DFT results

r2SCAN+rVV10 predicts that a surface O atom (bonded to 2 Hf, and to C of the adsorbate; 0.7 Å below the adsorbate-free surface's top heavy atom) beside intact adsorbed Co(CO)3(NO) on hydroxylated monoclinic HfO2(-111), with 2.3 terminal OH and 2.3 bridging OH per nm² (coverage 0.76 per nm²) (remark: a bond of the surface opens) has a shortest O-Hf bond distance of 2.11 Å, a maximum bond distance r_max(O–Hf) of 2.28 Å and a substrate–adsorbate bond distance d(O–C) of 1.32 Å.